intermediate IM2 in the Sc-O bond-breaking reaction of HF2⁻(aq) with the Sc2O3 model cluster ScCl2(H2O)-OSc(OH)2(H2O), 3 further explicit waters, etchant at 1 mol/L, a path on which the metal first binds the new group; at this point: with the bond whole and a new group other than water on the metal / ωB97M-V/SMD//B3LYP-D4 / WBI of the Sc–O bond to the leaving group: 0.39 / q_IAO(central Sc): 1.20 e / q_IAO(leaving O): -0.85 e
first intermediate of Sc–O bond scission in ScF2(H2O)-OSc(OH)2(H2O) (Sc2O3 cluster model) by aqueous HF2⁻, 3 further explicit waters, etchant at 1 mol/L, a path on which the metal first binds the new group; at this point: with the bond whole and a new group other than water on the metal / ωB97M-V/SMD//B3LYP-D4 / WBI of the Sc–O bond to the leaving group: 0.41 / q_IAO(central Sc): 1.41 e / q_IAO(leaving O): -0.87 e
TS4 of Sc-O bond breaking in ScF2(H2O)-OSc(OH)2(H2O) (Sc2O3 cluster model) by the HF2⁻ anion in water, 3 further explicit waters, etchant at 1 mol/L, a path on which the metal first binds the new group; at this point: Sc-O breaks / ωB97M-V/SMD//B3LYP-D4 / WBI of the Sc–O bond to the leaving group: 0.06 / q_IAO(central Sc): 1.48 e / q_IAO(leaving O): -0.72 e